Simulation summary

We ran r2SCAN meta-GGA on the coincidence interface of Ru(0001) with β-Si3N4(0001) (matched at 25:3 surface cells, rotated by 30°, Si3N4 strained by 2.6% and 2.6%) (remark: an idealized interface) and found that its lowest formation energy of an interfacial Ru vacancy (against bulk Ru) is 1.03 eV and its lowest formation energy of an interfacial Ru interstitial (against bulk Ru) is 1.79 eV.